## amorphous 1:3:2 indium-gallium-zinc oxide, In atom (neighbours O at 2.00, 2.05, 2.06 and 2.07 Å; nearest metal Zn at 2.79 Å; 4.63 Å from the defect) at an O vacancy (charge +1; the missing O was bonded to 2 In and 2 Zn; nearest metals In at 2.0 Å, Zn at 2.1 Å, Zn at 2.3 Å, In at 2.8 Å and Zn at 3.2 Å)
r2SCAN results
remark: a learned potential made the glass; this form is never the stable one in HSE06
atomic s spin population ρs in the PAW sphere: 0.002 electrons
p-orbital spin population in the atom's PAW sphere: 0.001 electrons
net spin of d character in the atom's projector augmented-wave sphere: 0.000 electrons